Computed values

Crystal	Case	Functional	Remark	Result
amorphous Si<sub>3</sub>N<sub>4</sub>, surface groups: 4.3 NH<sub>2</sub>/nm² + 4.3 NH/nm²	reaction Mo(CO)6 → MoC6O6(NH2)* (in which the surface's Si-N bond parts, with what it took from the surface in brackets) at a full inhibitor layer of HCOOH (bound by HCOOH + NH2* → CHO2* + NH3; 4.3 per nm²), less one molecule per cell,, in-plane cell area 1.16 nm², pressure of the gas 10 Pa	transition-state theory on r2SCAN+rVV10	not checked against measurements; an unconfirmed saddle; its edge-sharing tetrahedra may be unusually reactive; one patch of a glass that a learned potential made; the slab has a lower form; with estimated vibrations	log10 of net reaction events per site per second at 150 °C, disregarding competing reactions -11.3; log10 of net reaction events per site per second at 250 °C, disregarding competing reactions -9.5; log10 of net reaction events per site per second at 350 °C, disregarding competing reactions -8.3
clean TiN(100) surface	reaction C5H7O2* + H2O → Hacac + OH* at a full inhibitor layer of acetylacetone (enol) (bound by Hacac → C5H7O2* + ½ H2; 3.4 per nm²), in-plane cell area 1.78 nm², pressure of the gas 10 Pa	transition-state theory on rev-vdW-DF2//r2SCAN+rVV10	r2SCAN+rVV10 missed its lab check on layers' densities and losses; no saddle was found	log10 of net reaction events per site per second at 150 °C, disregarding competing reactions -0.4; log10 of net reaction events per site per second at 250 °C, disregarding competing reactions 1.0; log10 of net reaction events per site per second at 350 °C, disregarding competing reactions 1.4; log10 of net reaction events per site per second at 450 °C, disregarding competing reactions 1.5
a-SiO<sub>2</sub> (4.1 OH/nm²)	reaction O-H* + HfCl4 → O-HfCl3* + HCl at a full inhibitor layer of butanoic acid (bound by nPrCOOH + OH* → C4H7O2* + H2O; 3.4 per nm²), less one molecule per cell,, in-plane cell area 1.45 nm², pressure of the gas 10 Pa	transition-state theory on ωB97M-V//r2SCAN+rVV10	not checked against measurements; an unconfirmed saddle; one patch of a glass that a learned potential made; the separated products may be too high; the slab has a lower form; with estimated vibrations	log10 of net reaction events per site per second at 150 °C, disregarding competing reactions 1.1; log10 of net reaction events per site per second at 250 °C, disregarding competing reactions 3.7; log10 of net reaction events per site per second at 350 °C, disregarding competing reactions 4.1
clean Cu(111)	reaction [C6H5S]* + Hf(NMe2)4 → NMe2* + [C6H5S]Hf(NMe2)3 (Hf(NMe2)4 = tetrakis(dimethylamido)hafnium) at a full inhibitor layer of benzenethiol (bound by PhSH → C6H5S* + ½ H2; 5.4 per nm²), in-plane cell area 1.48 nm², pressure of the gas 10 Pa	transition-state theory on optB88-vdW//r2SCAN+rVV10	not checked against measurements; a lower path may exist; an inhibitor lifts off the surface, over an unknown barrier; from a constrained structure, not a true saddle; the final products' energy is unknown; with estimated vibrations	log10 of net reaction events per site per second at 150 °C, disregarding competing reactions -125.8; log10 of net reaction events per site per second at 250 °C, disregarding competing reactions -102.8; log10 of net reaction events per site per second at 350 °C, disregarding competing reactions -87.1
clean Ru(0001)	reaction Hf(NEtMe)4 → Hf(NEtMe)3* + NEtMe* (Hf(NEtMe)4 = tetrakis(ethylmethylamido)hafnium) at a full inhibitor layer of acetylacetone (enol) (bound by Hacac → C5H7O2* + ½ H2; 2.5 per nm²), less one molecule per cell,, in-plane cell area 1.57 nm², pressure of the gas 10 Pa	transition-state theory on r2SCAN+rVV10	not checked against measurements; from a constrained structure, not a true saddle; other bonds change too; the product can fall back, so it assumes a further step that takes 1 s; with estimated vibrations	log10 of net reaction events per site per second at 150 °C, disregarding competing reactions -11.6; log10 of net reaction events per site per second at 250 °C, disregarding competing reactions -13.3; log10 of net reaction events per site per second at 350 °C, disregarding competing reactions -14.4
Si<sub>0.5</sub>Ge<sub>0.5</sub>(100)-(2×1) with the dangling bond of each dimer atom saturated by one H	reaction Si-H* + aniline → Si-NHPh* + H2, in-plane cell area 1.22 nm², pressure of the gas 10 Pa	transition-state theory on optB88-vdW//r2SCAN+rVV10	r2SCAN+rVV10 missed its lab check on sticking probabilities; one random arrangement of the alloy	log10 of net reaction events per site per second at 150 °C, disregarding competing reactions -13.1; log10 of net reaction events per site per second at 250 °C, disregarding competing reactions -10.7; log10 of net reaction events per site per second at 350 °C, disregarding competing reactions -9.1; log10 of net reaction events per site per second at 450 °C, disregarding competing reactions -7.8
a-Al<sub>2</sub>O<sub>3</sub> (7.2 OH/nm²)	reaction OH* + Hhfac → hfac* + H2O (Hhfac = hexafluoroacetylacetone (enol)), in-plane cell area 1.11 nm², pressure of the gas 10 Pa	transition-state theory on HSE06-D3(BJ)//r2SCAN+rVV10	r2SCAN+rVV10 missed its lab check on sticking probabilities; no saddle was found; one patch of a glass that a learned potential made; the slab has a lower form; with estimated vibrations	log10 of net reaction events per site per second at 150 °C, disregarding competing reactions 2.1; log10 of net reaction events per site per second at 250 °C, disregarding competing reactions 2.0; log10 of net reaction events per site per second at 350 °C, disregarding competing reactions 1.9; log10 of net reaction events per site per second at 450 °C, disregarding competing reactions 1.8
a-Si<sub>2</sub>N<sub>2</sub>O (NH<sub>2</sub>: 1.7 nm⁻², OH: 3.4 nm⁻², NH: 3.4 nm⁻²)	reaction O-H* + B2H6 → O-BH2* + BH3* + H2 (with further changes of bonds), in-plane cell area 1.18 nm², pressure of the gas 10 Pa	transition-state theory on rev-vdW-DF2//r2SCAN+rVV10	this method missed its lab check on sticking probabilities; a lower path may exist; its edge-sharing tetrahedra may be unusually reactive; one patch of a glass that a learned potential made; other bonds change too; the slab has a lower form	log10 of net reaction events per site per second at 150 °C, disregarding competing reactions -4.8; log10 of net reaction events per site per second at 250 °C, disregarding competing reactions -3.7; log10 of net reaction events per site per second at 350 °C, disregarding competing reactions -2.9; log10 of net reaction events per site per second at 450 °C, disregarding competing reactions -2.3
a-HfO<sub>2</sub> (6.7 OH/nm²)	reaction O-H* + Hf(NMe2)4 → O-Hf(NMe2)3* + HNMe2 (Hf(NMe2)4 = tetrakis(dimethylamido)hafnium) at a full inhibitor layer of pyrrole (bound by pyrrole + OH* → C4H4N* + H2O; 3.3 per nm²), less one molecule per cell,, in-plane cell area 1.19 nm², pressure of the gas 10 Pa	transition-state theory on optB88-vdW//r2SCAN+rVV10	not checked against measurements; from a constrained structure, not a true saddle; one patch of a glass that a learned potential made; the top may be a constrained point on the way into the layer; with estimated vibrations	log10 of net reaction events per site per second at 150 °C, disregarding competing reactions 3.4; log10 of net reaction events per site per second at 250 °C, disregarding competing reactions 1.8; log10 of net reaction events per site per second at 350 °C, disregarding competing reactions 0.3
bare W(110)	reaction MeSO3H → O3SMe* + H* (by O-H scission; MeSO3H = methanesulfonic acid), 1.13 nm² cell, gas at 10 Pa	transition-state theory on rev-vdW-DF2//r2SCAN+rVV10	this method missed its lab check on sticking probabilities; a lower, reacted state exists; an upper limit; no saddle was found	log10 of net reaction events per site per second at 150 °C, disregarding competing reactions 4.4; log10 of net reaction events per site per second at 250 °C, disregarding competing reactions 4.4; log10 of net reaction events per site per second at 350 °C, disregarding competing reactions 4.3; log10 of net reaction events per site per second at 450 °C, disregarding competing reactions 4.3
amorphous TiO2 with 4.1 OH per nm²	reaction C2H5O* + H2 → EtOH + H* at a full inhibitor layer of ethanol (bound by EtOH + OH* → C2H5O* + H2O; 4.1 per nm²), 1.46 nm² cell, gas at 10 Pa	transition-state theory on rev-vdW-DF2//r2SCAN+rVV10	r2SCAN+rVV10 missed its lab check on layers' densities and losses; one patch of a glass that a learned potential made; the loss may only thin the layer	log10 of net reaction events per site per second at 150 °C, disregarding competing reactions -14.2; log10 of net reaction events per site per second at 250 °C, disregarding competing reactions -11.0; log10 of net reaction events per site per second at 350 °C, disregarding competing reactions -8.9; log10 of net reaction events per site per second at 450 °C, disregarding competing reactions -7.3
native oxide of molybdenum, modeled as amorphous MoO<sub>3</sub> with 4.1 OH per nm²	reaction O-H* + Hf(NMe2)4 → O-Hf(NMe2)3* + HNMe2 (Hf(NMe2)4 = tetrakis(dimethylamido)hafnium) at a full inhibitor layer of ethanol (bound by EtOH + OH* → C2H5O* + H2O; 3.4 per nm²), less one molecule per cell,, in-plane cell area 1.46 nm², pressure of the gas 10 Pa	transition-state theory on rev-vdW-DF2//r2SCAN+rVV10	not checked against measurements; a structure isn't fully relaxed; from a constrained structure, not a true saddle; its electronic state is in doubt; may be too low, as electrons probably enter the slab's coarsely sampled conduction band; one patch of a glass that a learned potential made; the true top may be higher; with estimated vibrations	log10 of net reaction events per site per second at 150 °C, disregarding competing reactions 4.1; log10 of net reaction events per site per second at 250 °C, disregarding competing reactions 4.1; log10 of net reaction events per site per second at 350 °C, disregarding competing reactions 4.0
bare Mo(110)	reaction Mo(CO)6 → Mo(CO)5* + CO* at a full inhibitor layer of trimethoxy(phenyl)silane (bound by SiPh(OMe)3 → SiC9H13O3* + ½ H2; 1.3 per nm²), less one molecule per cell,, 1.54 nm² cell, gas at 10 Pa	transition-state theory on rev-vdW-DF2//r2SCAN+rVV10	not checked against measurements; from a constrained structure, not a true saddle; with estimated vibrations	log10 of net reaction events per site per second at 150 °C, disregarding competing reactions 4.2; log10 of net reaction events per site per second at 250 °C, disregarding competing reactions 4.2; log10 of net reaction events per site per second at 350 °C, disregarding competing reactions 4.1
AlN(0001), with NH2 on three in four of the top Al atoms and NH3 on the rest	reaction NH2* + butanal → N=C4H8* + H2O, 1.00 nm² cell, gas at 10 Pa	transition-state theory on r2SCAN+rVV10	this method missed its lab check on sticking probabilities; a higher saddle may lie on the way; a lower path may exist; a lower, reacted state exists; other bonds change too; the polar slab has an unscreened field; with estimated vibrations	log10 of net reaction events per site per second at 150 °C, disregarding competing reactions -20.2; log10 of net reaction events per site per second at 250 °C, disregarding competing reactions -16.6; log10 of net reaction events per site per second at 350 °C, disregarding competing reactions -14.2; log10 of net reaction events per site per second at 450 °C, disregarding competing reactions -12.4
clean (001) surface of C54-type TiSi<sub>2</sub>	reaction RuCpEt(CO)2 → Ru(C5H5)Et(CO)* + CO* (RuCpEt(CO)2 = dicarbonyl(cyclopentadienyl)(ethyl)ruthenium), in-plane cell area 1.57 nm², pressure of the gas 10 Pa	transition-state theory on optB88-vdW//r2SCAN+rVV10	r2SCAN+rVV10 missed its lab check on sticking probabilities; a higher saddle may lie on the way; includes a rearrangement of the surface; other bonds change too; the adsorbed molecule has a nearly broken bond; the product can fall back, so it assumes a further step that takes 1 s; the slab has a lower form	log10 of net reaction events per site per second at 150 °C, disregarding competing reactions 0.2; log10 of net reaction events per site per second at 250 °C, disregarding competing reactions 0.1; log10 of net reaction events per site per second at 350 °C, disregarding competing reactions 0.1; log10 of net reaction events per site per second at 450 °C, disregarding competing reactions -1.0